V_O defect in amorphous InGaZnO4 generated with a cooling rate of 270 K/ps, Δμ = 0 relative to ½O2, EF = CBM, sample 5 with 168 atoms by r2SCAN (remark: a learned potential made the glass; not checked against measurements; corrected for the glass's own relaxation; a lower path may be missing) -> formation energy of the most stable site plus percolation barrier for migration, charge +2 3.10 eV